Simulation summary

[HSEsol] rhombohedral ordered NaLuSe0.25S1.75 (space group R3m) (remark: doubtful: it includes the strain energy of another functional's geometry): alloy formation enthalpy from the R-3m parent compounds NaLuSe2 and NaLuS2 = 3.723 meV atom⁻¹
[DFT (PBEsol)] Hf6MoAl (space group I4/mmm) (remark: without LO-TO splitting): highest Γ-point phonon frequency = 313 cm^-1
[DFT (PBEsol)] SnAg2Ba2, (010) slab, about 13 Å thick (on the ordered crystal's own axes), with Cu for the outermost Ag: density of states within about 0.2 eV of the Fermi energy = 0.440 states/eV per atom
[r2SCAN+D3(BJ)] double perovskite WCdBa2O6, Cd-site Ga (Ga_Cd), 1 in 4: total magnetization of the cell = 1 Bohr magnetons, largest on-site spin moment = 0.169 Bohr magnetons
[DFT (r2SCAN)] orthorhombic Al3Au2PtTi2Hf (space group Amm2): computed energy gap = 0.00 eV
[MS2] SbTeCl (space group P3m1): me* = 0.18 m₀
[DFT (r2SCAN)] monoclinic Ga5InP4As2 (space group Cm), neutral vacant Ga site (Va_Ga) (site 3 of 5), 36-atom cell: computed widest gap in the density of states around EF = 0.993 eV, computed HOMO-LUMO gap = 0.000 eV
[hybrid DFT (HSE06)] monoclinic ZnLi2SiS2Te2 (space group C2) (remark: doubtful): me* = 0.32 m₀
[hybrid DFT (HSE06)] orthorhombic strontium dioxide (1 0 0) (space group Immm), 14.7 Å film: computed lowest direct band-gap energy E_dir = 3.405 eV
[DFT-LDA] HgTlCl, (100) film, about 9 Å thick (on the ordered crystal's own axes), with Br for the outermost Cl: IP = 5.49 eV
[rMS-RPBEl] orthorhombic CuPdLu2 (space group Pmc2_1): density of states within about 0.4 eV of the Fermi energy = 0.597 states/eV per atom
[DFT (PBEsol)] cubic Fe4NbTi (space group F-43m), neutral Nb-on-Ti antisite (Nb_Ti), 24-atom cell, from the pure elements: formation enthalpy = 0.44 eV
[hybrid DFT (HSE06)] rhombohedral Y8GeAs3Te3 (space group R-3m), neutral C at an interstitial site (C_i), 30-atom cell, from the pure elements (remark: doubtful: it includes the strain energy of another functional's geometry): formation enthalpy = -0.23 eV
[hybrid DFT (HSE06)] Sn4CuAuPd2, (10-10) slab, about 11 Å thick: computed energy gap = 0.00 eV
[DFT (PBEsol)] triclinic Al3Ga4AsSb6 (space group P1), neutral vacant Ga site (Va_Ga) (site 3 of 4), 42-atom cell (remark: doubtful: the moment doesn't fit the electron count, so bands are partly filled on this k-mesh): total magnetization of the cell = 1.195 Bohr magnetons, largest on-site spin moment = 0.108 Bohr magnetons
[r2SCAN+D3(BJ)] orthorhombic SnZrSSe3 (space group Pmn2_1), 2D form, 1 layer: ΔHf = -0.93 eV/atom
[r2SCAN+rVV10] trigonal Mn2MgO8 (space group P-3m1), 2D form, 2 layers: conduction band minimum below the vacuum level = 6.81 eV
[DFT (r2SCAN)] tetragonal Rh4HfLa2Ge3 (space group P-4m2), neutral vacant Rh site (Va_Rh) (site 2 of 3), 30-atom cell, from the pure elements: formation enthalpy = 2.20 eV
[r2SCAN-L] Ru3AuAl4 (space group Pmmm), Ga substituting for Al (next to 6 Al and 8 Ru), 1 in 16 (remark: doubtful: it includes the strain energy of another functional's geometry): substitution energy E_sub = 0.85 eV
[MGGAC] cubic ordered Sr0.25Ca0.75O (space group Pm-3m), Sr-site K (K_Sr), 1 in 4: total magnetization of the cell = 1.007 Bohr magnetons, largest on-site spin moment = 0.127 Bohr magnetons
[DFT (r2SCAN)] Hf2Mn3Ge (space group P63/mmc), (10-10) surface, 8.5 Å film (remark: doubtful): surface energy = 2.04 J/m²
[r2SCAN+rVV10] monoclinic VCoO4 (1 0 0) (space group C2/m), 11.0 Å film: computed energy gap = 0.92 eV
[hybrid DFT (HSE06)] tetragonal trilead tetraoxide (space group P4_2/mbc), Pb-site Cd (Cd_Pb) (3-fold site), 1 in 12: substitution energy E_sub = 0.94 eV
[hybrid DFT (HSE06)] trigonal trihydrogen hexacyanocobaltate (space group P-31m), neutral N self-interstitial (N_i), 32-atom cell: computed widest gap in the density of states around EF = 5.803 eV, computed HOMO-LUMO gap = 5.803 eV, total magnetization of the cell = 3 Bohr magnetons, largest on-site spin moment = 2.734 Bohr magnetons
[HSE12] hexagonal Ga3Pd2Ca3Ge (10-10) (space group P-62m), 18.8 Å film (remark: doubtful: it includes the strain energy of another functional's geometry): surface energy = 0.91 J/m²
[DFT (PBEsol)] In2Ga2B4As5P3 (space group P1): ΔHf = -0.02 eV/atom
[hybrid DFT (HSE06)] rhombohedral AgW6 (10-11) (space group R-3), 7.8 Å film: density of states within about 0.2 eV of the Fermi energy = 0.662 states/eV per atom
[DFT (r2SCAN)] rhombohedral Ru2SnPbO6 (space group R3): a = 5.482 angstrom, lattice constant c = 14.15 angstrom
[hybrid DFT (HSE06)] orthorhombic Sn2IrEu (0 0 1) (space group Cmcm), 15.0 Å film: net magnetic moment μ = 1.76 μB per atom
[r2SCAN+rVV10+SOC] 14H-PbI2 (space group P3m1), sheet, 2 layers: IP = 6.34 eV
[SevenNet-0 (machine-learned potential)] tetragonal Rh2SrSiAs (1 0 0) (space group I4mm), 6.2 Å film: surface energy = 0.99 J/m²
[MS-B86bl] orthorhombic Al6Fe (space group Cmcm), Fe-site Mn (Mn_Fe), 1 in 4: density of states within about 0.4 eV of the Fermi energy = 0.311 states/eV per atom